Calculated properties

With hybrid DFT (HSE06), we obtain for the vacancy–gallium complex (V_N–Ga_Al) in wurtzite aluminum nitride [P6_3mc, hexagonal] (charge 0, spin 1/2, about C1 symmetry, nucleus: N with 3 Al at 1.86 to 1.87 Å and 1 Ga at 1.99 Å, 1.99 Å from the atom with the most spin) a smallest-magnitude principal value of the ¹⁴N hyperfine tensor of 22.2 MHz, an intermediate-magnitude principal value of the ¹⁴N hyperfine tensor of 22.3 MHz, a ¹⁴N hyperfine A-tensor eigenvalue with the largest absolute value of 31.6 MHz and a core spin-polarisation contribution to the ¹⁴N Fermi contact term of -2.66 MHz.
Calculations on rhodium replacing silicon in beta-silicon nitride [P6_3/m, hexagonal] (charge 0, spin 1/2, about Cs symmetry, nucleus: N with 2 Si at 1.71 to 1.72 Å and 1 Rh at 1.84 Å, 1.84 Å from the atom with the most spin) with hybrid DFT (HSE06) yield a smallest-magnitude principal value of the ¹⁴N hyperfine tensor of 7.35 MHz, an intermediate-magnitude principal value of the ¹⁴N hyperfine tensor of 11.5 MHz, a ¹⁴N hyperfine A-tensor eigenvalue with the largest absolute value of 29.2 MHz and a core spin-polarisation contribution to the ¹⁴N Fermi contact term of -3.82 MHz.
Calculations on the cadmium–cadmium complex (Cd_Ga–Cd_Ga) in wurtzite gallium nitride [P6_3mc, hexagonal] (charge +1, spin 3/2, about C1 symmetry, nucleus: N with 3 Ga at 1.94 to 1.96 Å and 1 Cd at 2.23 Å, 3.6 Å from the atom with the most spin) with hybrid DFT (HSE06) yield a smallest-magnitude principal value of the ¹⁴N hyperfine tensor of -2.13 MHz, an intermediate-magnitude principal value of the ¹⁴N hyperfine tensor of -2.46 MHz, a ¹⁴N hyperfine A-tensor eigenvalue with the largest absolute value of 22.7 MHz and a core spin-polarisation contribution to the ¹⁴N Fermi contact term of -8.66 MHz.
Calculations on the vacancy–carbon complex (V_B–C_N) in c-boron nitride (charge 0, spin 1, about C3v symmetry, nucleus: N with 4 B at 1.56 to 1.58 Å, 2.47 Å from the atom with the most spin, mean of 3 alike) with hybrid DFT (HSE06) yield a smallest-magnitude principal value of the ¹⁴N hyperfine tensor of 1.77 MHz, an intermediate-magnitude principal value of the ¹⁴N hyperfine tensor of 1.80 MHz, a ¹⁴N hyperfine A-tensor eigenvalue with the largest absolute value of 5.10 MHz and a core spin-polarisation contribution to the ¹⁴N Fermi contact term of -0.99 MHz.